Calculations on purple plague (AuAl2) [Fm-3m] (-1.5% biaxial strain in the (111) plane) with optB86b-vdW yield a lowest optical phonon at the zone centre (negative if imaginary) of 227.9 cm⁻¹.